Computed values

DFT (PBEsol) run on GaIn2Sb3 (Imm2, no. 44), (010) surface plane, d_slab = 20.3 Å finished: conduction band minimum below the vacuum level = 4.3 eV